When SnPt2LaP in Cmme, no. 67 is calculated with r²SCAN+D3(BJ)-ATM (remark: doubtful: the average over energy may be far from the value at the Fermi level itself, and can even change the other way), the DOS within ~0.4 eV of E_F is 0.455 states/eV per atom.